Computed values

With r2SCAN+rVV10 with HSE06 band edges, we obtain for the W(110)/MoS2 monolayer junction (remark: the sheet didn't stay whole; this method failed a lab check: a barrier's change between two contacts, against spectra) an E_c − E_F at the interface of 0.843 eV and an E_F − E_v at the interface of 1.24 eV.
With r2SCAN+rVV10 with HSE06 band edges, we obtain for a film of BiF3(101) on Sb2TeSe2(0001) a hole barrier from BiF3 into Sb2TeSe2 of -4.04 eV and an electron barrier from Sb2TeSe2 into BiF3 of 1.22 eV.